DFT results

Within vdW-DF-cx, Zr2Cu3 in P4/nmm, tetragonal is found to have a density of electronic states g(E) within roughly 0.2 eV on either side of the Fermi level of 0.569 states/eV per atom.